First-principles data

Task: estimate the DD-PBE0 on HSE06 geometries result for substitutional zirconium (Zr_C) in diamond (carbon) (charge -1, spin 1/2, about D2d symmetry, nucleus: C with 4 C at 1.53 to 1.57 Å, 2.96 Å from the atom with the most spin, mean of 8 alike).
Answer: isotropic HFCC for ¹³C 6.77 MHz, ¹³C anisotropic hyperfine parameter b (A∥ = a + 2b) 0.42 MHz and Voronoi spin population of the atom 0.009 electrons